Calculated properties

gaseous GaH(OMe)2⁺, doublet, rearranged, cation of: hydridodimethoxogallium; ωB97X-D3(BJ); shortest d(Ga–H): 1.517 Å; shortest d(Ga–O): 1.747 Å